Calculated properties

Formula, Space group, System, Functional, Remark, Result
BaSrBiI, R3m, -, PBEsol, without LO-TO splitting, highest Γ-point phonon frequency 118 cm⁻¹
RhInO4, P21/c, -, HISS, doubtful, calculated bandgap 1.1 eV
rhombohedral ordered Mg0.5Cd0.5S0.5Te0.5, "R3m, no. 160", (0001) plane strained biaxially by +2%, LDA, -, calculated minimum direct band gap 0.712 eV
rhombohedral NaIBr6, "R-3, no. 148", -, PET-MAD-S 1.6+D3(BJ) (machine-learned potential), without LO-TO splitting, highest Γ-point phonon frequency 210 cm⁻¹
B2Al2P3Sb, R3m, -, HSE06, -, lowest optical-branch frequency at the BZ center (negative for an imaginary mode) 34.87 cm⁻¹
orthorhombic ordered In0.5Al0.5P0.5Sb0.5, "Pmm2, no. 25", under 3 GPa, HSE03, -, calculated bandgap 0.8 eV
tetragonal strontium zinc tin silicide SrZn2SnSi, "I4mm, no. 107", -, LDA, doubtful: it includes the strain energy of another functional's geometry, ΔEf -0.3 eV atom⁻¹
cubic ordered BaHf0.5Zr0.5O3, "Fm-3m, no. 225", (001) plane strained biaxially by -1%, PBEsol, -, volume 14 Å³/atom